[PBEsol on HSE06 geometries] beta-Si3N4, P at the Si position complexed with the N vacancy, charge -1, spin 1/2, on the N site with 3 Si at a mean 1.74 Å, about C1 symmetry, nucleus: Si with 4 N at 1.73 to 1.74 Å, 5.03 Å from the atom with the most spin (remark: this charge is never the stable one; the isotropic part lacks core polarization): isotropic HFCC of ²⁹Si = -54.2 MHz, ²⁹Si anisotropic HFCC A_aniso (A∥ = A_iso + 2A_aniso) = -2.44 MHz
[DD-PBE0 on HSE06 geometries] 4H-SiC (space group P6_3mc, hexagonal), Cr at the Si position, 4H polytype, charge 0, spin 1, on the quasi-cubic site of Si, about C3v symmetry, nucleus: Si with 4 C at 1.88 to 1.90 Å, 3.12 Å from the atom with the most spin, mean of 3 alike (remark: the isotropic part lacks core polarization): isotropic HFCC of ²⁹Si = -13.8 MHz, ²⁹Si anisotropic HFCC A_aniso (A∥ = A_iso + 2A_aniso) = -1.14 MHz
[DD-PBE0 on HSE06 geometries] diamond cubic Si (space group Fd-3m, cubic), interstitial N atom complexed with an interstitial O atom, charge 0, spin 1/2, about Cs symmetry, nucleus: Si with 1 O at 1.64 Å, 1 N at 1.74 Å and 2 Si at 2.32 to 2.33 Å, 2.94 Å from the atom with the most spin (remark: this charge is never the stable one; the isotropic part lacks core polarization): isotropic HFCC of ²⁹Si = -31.1 MHz, ²⁹Si anisotropic HFCC A_aniso (A∥ = A_iso + 2A_aniso) = -1.91 MHz
[r2SCAN on HSE06 geometries] sinoite (Si2N2O), interstitial H atom, charge 0, spin 1/2, about Cs symmetry, nucleus: Si with 1 O at 1.62 Å and 3 N at 1.72 to 1.73 Å, 3.32 Å from the atom with the most spin, mean of 2 alike (remark: this charge is never the stable one; the isotropic part lacks core polarization): isotropic HFCC of ²⁹Si = 1.21 MHz, ²⁹Si anisotropic HFCC A_aniso (A∥ = A_iso + 2A_aniso) = -0.39 MHz
[PBEsol on HSE06 geometries] low quartz (SiO2), F at the O position complexed with F at the O position, charge +1, spin 1/2, about C1 symmetry, nucleus: Si with 3 O at 1.59 to 1.60 Å, with the most spin (remark: this charge is never the stable one; the isotropic part lacks core polarization): isotropic HFCC of ²⁹Si = -515 MHz, ²⁹Si anisotropic HFCC A_aniso (A∥ = A_iso + 2A_aniso) = -32.6 MHz